Computed values

amorphous In-Ga oxide (In:Ga = 1:2), Ga atom (neighbours O at 1.87, 1.89 and 1.90 Å; H at 1.55 Å; nearest metal In at 3.02 Å; 1.55 Å from the defect) at interstitial H (charge -1; as H on metal; nearest metals Ga at 1.5 Å, In at 3.0 Å, In at 3.0 Å, Ga at 3.1 Å and Ga at 3.2 Å) / LAK ΔSCF on r2SCAN geometries (remark: not checked against measurements; a learned potential made the glass; usually not the lowest form at this charge; without the cell's charged background, about 0.2 eV higher per unit of positive charge) / Ga 2p core-level binding energy shift relative to the Ga average in the defect-free film 0.01 eV
InGaZnO4 quenched into the amorphous state at 3 K ps⁻¹, random atom, no defects / HSE06 ΔSCF on r2SCAN geometries (remark: not checked against measurements; a learned potential made the glass) / average Ga 2p chemical shift from the mean gallium binding energy in the defect-free film (14 sites) -0.10 eV / minimum ΔEB(Ga 2p) over 14 sites, referenced to the mean for Ga in the defect-free film -0.57 eV / Ga 2p core-level binding energy shift relative to the Ga average in the defect-free film (maximum over 14 sites) 0.40 eV / site-to-site variation (1σ) in the Ga 2p core-level shift across 14 sites 0.27 eV / average Ga 2p binding energy shift of the 11 Ga atoms coordinated by 4 O, with respect to the Ga average in the defect-free film -0.15 eV / average Ga 2p binding energy shift of the 3 Ga atoms coordinated by 5 O, with respect to the Ga average in the defect-free film 0.10 eV
amorphous mixed oxide of indium, gallium and zinc in the atomic proportions 2:2:1, Ga atom (neighbours O at 1.80, 1.90, 1.90, 1.97 and 2.00 Å; nearest metal Ga at 2.87 Å; 2.33 Å from the defect) at interstitial H (charge +1; as a hydroxyl; nearest metals Ga at 2.3 Å, Ga at 2.5 Å, Ga at 2.5 Å, In at 2.6 Å and Zn at 3.0 Å) / HSE06 ΔSCF on r2SCAN geometries (remark: not checked against measurements; a learned potential made the glass; without the cell's charged background, about 0.2 eV higher per unit of positive charge) / Ga 2p core-level binding energy shift relative to the Ga average in the defect-free film 0.16 eV
hexagonal GaN, phosphorus at the gallium position, charge +2, atom: Ga with 4 N at 1.92 to 2.07 Å, 3.2 Å from the defect / r2SCAN ΔSCF (remark: such values missed their lab check, which had only other elements) / Ga 2p core-level binding energy shift from the defect-free crystal 1.00 eV / Ga 2p BE shift due to initial-state effects, relative to the perfect lattice 1.00 eV / final-state relaxation contribution to the Ga 2p BE shift from the perfect-lattice value 0.00 eV
β-Ga2O3, oxygen monovacancy, charge +2, on the Ga site with 4 O at 1.84 to 1.87 Å and the O site with 4 Ga at 1.87 to 2.08 Å, atom: Ga with 5 O at 1.85 to 2.04 Å, 2.2 Å from the defect / HSE06 ΔSCF on r2SCAN geometries (remark: such values missed their lab check, which had only other elements) / Ga 2p core-level shift relative to the same site in the perfect crystal 1.03 eV / Ga 2p core-level binding energy shift relative to the average over Ga sites in the perfect crystal 0.99 eV
zinc-blende GaAs [F-43m], Zr on Ga's site, charge +1, atom: Ga with 4 As at 2.44 to 2.48 Å, 4.1 Å from the defect / PBEsol ΔSCF on r2SCAN geometries (remark: such values missed their lab check, which had only other elements; one k-point can split like atoms by about 0.3 eV) / Ga 2p core-level binding energy shift from the defect-free crystal 0.25 eV
amorphous HfO2 film on amorphous InGa3Zn2O8, Ga atom (bonded to 4 O at 1.83 to 1.95 Å; 2.5 Å from the defect's centre; 5.1 Å into the amorphous InGa3Zn2O8 from the interface) at an O vacancy (charge 0; 4.1 Å into the amorphous InGa3Zn2O8 from the interface) in a stack / HSE06 ΔSCF (remark: atoms' shifts narrowly missed their lab check; one small model of the interface; includes a wider rearrangement of the stack) / Ga 2p CLS vs. mean BE inside defect-free a-InGa3Zn2O8 0.28 eV
amorphous mixed oxide of indium, gallium and zinc in the atomic proportions 3:1:2, metal atom (of those within 4 Å) whose 1s level changes most at interstitial H (charge +1) / r2SCAN ΔSCF (remark: not checked against measurements; a learned potential made the glass; without the cell's charged background, about 0.2 eV higher per unit of positive charge; some sites aren't minima in HSE06; some sites include a lasting rearrangement of the glass) / ΔEB(Ga 2p) relative to the Ga average in the defect-free film (mean of 6 sites where the atom is Ga) 0.02 eV / Ga 2p binding energy minus its mean value in the defect-free film (minimum over 6 Ga sites) -0.48 eV / ΔBE(Ga 2p) relative to the Ga mean in the defect-free film (max of 6 Ga sites) 0.56 eV / ΔEB(In 3d) relative to the In average in the defect-free film (mean of 10 sites where the atom is In) 0.09 eV / In 3d binding energy minus its mean value in the defect-free film (minimum over 10 In sites) -0.36 eV / ΔBE(In 3d) relative to the In mean in the defect-free film (max of 10 In sites) 0.37 eV